Calculated properties

Crystal	Symmetry	Method	Remark	Enthalpy of formation [eV per atom]
GaAl2B2N5	Imm2	revTPSS	doubtful: it includes the strain energy of another functional's geometry	-0.91
tetragonal Ta2Ru	I4/mmm, tetragonal	MS2	doubtful: it includes the strain energy of another functional's geometry	-0.29